InAlP2 (P-4m2) containing 1.4×10²¹ C atoms/cm³ in place of 12.5% of the In atoms, ordered alloy, periodic array of neutral dopants, at the undoped r2SCAN lattice, site symmetry m; DFT (r2SCAN) (remark: not checked against measurements; another form is close in energy, and other methods may prefer it); mean nearest-neighbor distance of C: 2.168 Å; shortest nearest-neighbor distance of C: 1.884 Å; longest nearest-neighbor distance of C: 3.001 Å; displacement of C from the lattice site: 0.62 Å; magnetic moment per dopant: 1 μB; mean nearest-neighbor distance of the replaced atom in the undoped host: 2.538 Å